Computed values

Crystal, Theory, Result
fourfold N beside Nb and Si in HfO2 at Δμ(O) = −3.35 eV, HSE, trap depth of the first electron 1.36 eV; optical ionisation energy of the first captured electron 2.27 eV; defect correlation energy U 0.231 eV; Eb 0.966 eV
four-coordinate vacancy with Sn and Sc neighbors in Y2O3 (Δμ(O) = −3 eV), HSE, trap depth of the first electron 3.08 eV; optical ionisation energy of the first captured electron 4.63 eV
vacancy on a four-coordinated site in ZrO2 for Δμ(O) = −2 eV, HSE, trap depth of the first electron 2.06 eV; lattice relaxation energy for the first electron 1.18 eV; optical ionisation energy of the first captured electron 3.24 eV; defect correlation energy U 0.373 eV; Eb 0.000 eV